Computed values

Si3CGe2 (P3m1, trigonal), neutral Ge vacancy (V_Ge) (site 2 of 2), supercell size: 24 atoms | GGA-PBE | DOS within ~0.4 eV of EF 0.251 states/eV per atom
Ge3C (P3m1), (11-20) surface, 3.6 Å film | PET-MAD-S 1.6 (machine-learned potential) | γ_surf 0.42 J m-2